Q: What does r2SCAN ΔSCF on r2SCAN+rVV10 geometries give for a surface Hf atom (bonded to 6 O, and to S of the adsorbate; 1.9 Å below the adsorbate-free surface's top heavy atom) beside reacted H2S (split into SH (on Hf) and H (on O)) on hydroxylated monoclinic HfO2(-111), with 2.3 terminal OH, 2.3 bridging OH and 2.3 H2O per nm² (coverage 0.76 per nm²) (remark: its lab check passed, but had no case like this; other products may be lower; less sure for a transition metal in a compound)?
A: The XPS chemical shift of Hf 4f7/2 from the substrate component is 0.15 eV, the initial-state component of the Hf 4f7/2 binding energy shift with respect to the substrate line is 0.11 eV and the ΔBE_final(Hf 4f7/2) vs. substrate peak is 0.04 eV.